DFT results

Calculations on Cs3Mn6Te8 in C2 with DFT-PBE yield an E$_{f}$ of -0.48 eV atom⁻¹.

Calculations on (AsHCl2)(PHCl2) in P1 with r2SCAN+D4 yield an E$_{f}$ of -0.53 eV atom⁻¹.

With DFT-PBE, we obtain for Ni2Hf3Ta2O13 in C2/m an E$_{f}$ of -2.58 eV atom⁻¹.

Calculations on lithium thioindate in #6 with DFT-r2SCAN yield an E$_{f}$ of -1.11 eV atom⁻¹.